| crystal | space group | system | method | remark | result |
|---|---|---|---|---|---|
| Si5Ge2Sn3 | Imm2 | neutral vacant germanium site (Va_Ge) (next to 4 Sn), 30-atom simulation cell | GGA-PBEsol | - | density of states within about 0.4 eV of the Fermi level 0.183 states/eV per atom |
| L10 VIr | P4/mmm | Ni substituting for Ir, 1 in 16 | MGGAC | - | density of states within about 0.4 eV of the Fermi level 0.984 states/eV per atom |
| Mg3Pd12Ga | P4/mmm | - | v2-sregTM | - | density of states within about 0.4 eV of the Fermi level 0.826 states/eV per atom |
| TaMoS2Te2 | Pm | - | rVV10 | - | density of states within about 0.4 eV of the Fermi level 0.597 states/eV per atom |
| WC-type niobium(III) nitride | P-6m2 | - | HSE | - | density of states within about 0.4 eV of the Fermi level 0.044 states/eV per atom |
| Zr2Ti3Si4 | P21/c | indium at the silicon position (In_Si) (next to 1 Si, 5 Ti and 3 Zr), 1/16 substitution | GGA-PBEsol | - | density of states within about 0.4 eV of the Fermi level 0.646 states/eV per atom |
| PdNi4In | F-43m | aluminum at the indium position (Al_In), 1/4 substitution | MS-B86bl | - | density of states within about 0.4 eV of the Fermi level 1.040 states/eV per atom |
| MgScCo4B4 | P4/mmm | neutral vacant boron site (Va_B) (site 1 of 2), 40-atom simulation cell | TM | doubtful: the average over energy may be far from the value at the Fermi level itself, and can even change the other way | density of states within about 0.4 eV of the Fermi level 0.458 states/eV per atom |
| A15 trimolybdenum silicide | - | chromium at the silicon position (Cr_Si), 1/8 substitution | GGA-PBEsol | - | density of states within about 0.4 eV of the Fermi level 0.573 states/eV per atom; spin polarisation near the Fermi level 5.60 %; net spin moment of the cell 2.095 μB; largest spin moment on one atom 1.598 μB |
| Ti5Ge2Sb | I4/mcm | - | GGA-PBEsol | doubtful: it relaxed to a cell whose proportions differ from the given one's by over 8% | density of states within about 0.4 eV of the Fermi level 1.001 states/eV per atom |
| Ti3PtSi4 | Pm | W substituting for Ti (site 3 of 3), 1 in 12 | MS-PBEl | - | density of states within about 0.4 eV of the Fermi level 0.552 states/eV per atom |
| europium stannate pyrochlore | - | neutral vacant europium site (Va_Eu), 44-atom simulation cell | r²SCAN | - | density of states within about 0.4 eV of the Fermi level 0.371 states/eV per atom; spin polarisation near the Fermi level 87.81 %; net spin moment of the cell 39 μB; largest spin moment on one atom 6.035 μB |
| Ta2Pt9Ag | P4/mmm | - | revTPSS | - | density of states within about 0.4 eV of the Fermi level 0.426 states/eV per atom |
| Ca3AuIn3Ge2 | P31m | neutral B interstitial, 27-atom cell | r²SCAN | - | density of states within about 0.4 eV of the Fermi level 0.290 states/eV per atom |
| TaTi7N4 | Immm | near configuration | HSE | - | density of states within about 0.4 eV of the Fermi level 0.350 states/eV per atom |
| LaCu6Si2 | P4/mmm | Sb substituting for Si, 12.5% Sb | HSE | - | density of states within about 0.4 eV of the Fermi level 0.305 states/eV per atom |